Calculated properties

| formula | space group | case | functional | remark | result |
|---|---|---|---|---|---|
| HfZrO4 | Pc | W on Hf's site, polar orthorhombic phase, Hf and Zr in alternate (001) planes, charge 0, spin 1, about C1 symmetry, nucleus: W with 7 O at 2.03 to 2.26 Å, part of the defect and with the most spin | DD-PBE0 on HSE06 geometries | transition-metal guests' couplings missed their lab check; the orbital term is left out, and may be large; the isotropic part lacks core polarization | axial part b of the tungsten-183 hyperfine interaction (A∥ = a_iso + 2b) 9.05 MHz |
| cubic BN | F-43m, cubic | knocked-on nitrogen atom, bonded to 4 B, 184-atom cell at 0 K, kicked along [0.75 0.4 1], 54° from pointing at a bonded neighbour, on a line that passes 0.9 Å from the N atom 2.4 Å ahead, one trajectory after a recoil of 32.6 eV | r2SCAN molecular dynamics | - | kinetic energy of the primary knock-on atom at 27.35 fs 0.67 eV; kinetic energy of the primary knock-on atom at 38.51 fs 0.29 eV; kinetic energy of the primary knock-on atom at 58.91 fs 0.45 eV; kinetic energy of the primary knock-on atom at 86.69 fs 0.08 eV; kinetic energy of the primary knock-on atom at 130.15 fs 0.08 eV |